Computed values

Sc<sub>2</sub>ZrNi<sub>4</sub>Si<sub>4</sub> (Immm), Ge substitutional on Si (GeSi) (9-fold site), with 25% germanium by rSCAN → DOS near E<sub>F</sub> (about ±0.4 eV) 0.486 states/eV per atom